compound, symmetry, system, method, remark, surface energy [J/m²]
(112̄0)-oriented As1 Ga1 S1 Zn1 surface, R3m, -, r2SCAN+rVV10, -, 0.73
(302)-oriented o-zirconium(IV) nitride surface, -, -, r²SCAN, may be polar, 1.86
Li3SnGe2, I41/a, (001) surface, r2SCAN+rVV10, -, 0.68
(103)-oriented Au2 O10 Pd7 surface, P1̄, -, r²SCAN, -, 0.96
(011)-oriented Bi1 Ca2 Nb1 O6 surface, P2₁/c, -, r²SCAN, may be polar, 0.96
(001)-oriented Mg1 S8 Sr1 Tm5 surface, Immm, -, r²SCAN, -, 0.61
NaBeB4, Cmcm, (061) surface, r2SCAN+rVV10, -, 1.28
(110)-oriented Be3 Se4 Zn1 surface, I4̄2m, -, r2SCAN+rVV10, -, 0.66
(100)-oriented Cl1 H1 P2 Pt2 S2 surface, Pc, -, r²SCAN, -, 0.04
sulvanite-type Cu3VTe4, P-43m, (100) surface, r²SCAN, may be polar, 0.51
(103)-oriented Pt1 Se1 surface, P4₂/mmc, -, r²SCAN, perhaps lowered by a distortion, 0.93
Pd2Pb5Te2, R-3m, (10-17) surface, r2SCAN+rVV10, -, 0.49